reaction MoCl5(g) + 5 Zn(C2H5)2(g) → Mo(s) + 5 Zn(C2H5)Cl(g) + 5 C2H4(g) + 5/2 H2(g) | CCSD(T) with measured sublimation enthalpies | reaction enthalpy at 298 K -2.21 eV
reaction RuOF4(g) + 3 CH3OH(g) → Ru(s) + 2 CF2O(g) + CO2(g) + 6 H2(g) | ωB97M(2) with measured sublimation enthalpies (remark: the same calculation in ωB97M-V missed its lab check) | reaction enthalpy at 298 K -2.27 eV